{"compound": "ZrNi₄Zn", "space_group": "F4̄3m, No. 216", "system": "Ti-for-Zr substitution, 1 in 4", "method": "DFT-PBE", "remark": "doubtful: it includes the strain energy of another functional's geometry", "substitution energy [eV]": 0.7}